Calculated properties

1. reaction Rh(C2H4)2(acac)* → Rh(C2H4)(acac)* + C2H4* on Rh(111) precovered with 1.3 acac per nm², 1.57 nm² cell, acac: acetylacetonate: harmonic transition-state theory on optB88-vdW//rev-vdW-DF2 (remark: the same calculation in rev-vdW-DF2 missed its lab check on clean surfaces' barriers; DFT didn't follow the whole path; may be too fast, as any rise to the separated fragments isn't counted) base-10 logarithm of the forward reaction rate constant in s⁻¹ at 200 °C 7.5, base-10 logarithm of the forward reaction rate constant in s⁻¹ at 300 °C 8.5, base-10 logarithm of the forward reaction rate constant in s⁻¹ at 400 °C 9.2, log10 of the unblocked reaction probability per gas-surface encounter at 300 °C (no blocking by the layer) 0.0